Formula, Symmetry, System, Method, Calculated smallest direct gap [eV]
Sc₈Te₃Se₉, "C2, no. 5", +4.5% biaxial strain parallel to (010), DFT (r2SCAN), 0.791